crystal	symmetry	system	functional	remark	theoretical smallest direct gap [eV]
GaBP2	P-4m2	at 15 GPa	hybrid DFT (HSE06)	doubtful: the step to a band edge, which was taken from another method's bands, may not hold here	1.150